Calculated properties

Task: estimate the r²SCAN+rVV10 result for CuN3 (I4_1/amd).
Answer: density 3.85 g cm⁻³, energy above the lowest-energy combination of other phases 598 meV/atom and atomization energy per atom 4.07 eV/atom
Experiment gives CuN3 (I41/a) a density of 3.26 g/cm³.

Task: estimate the r²SCAN+rVV10 result for Fm-3m Pt(111) on Fd-3m Bi2Ru2O7(110), fit 2.
Answer: work of separation W_sep 2.09 J/m2, smallest cross-interface atomic separation 2.04 Å and contact potential difference (CPD) 1.45 eV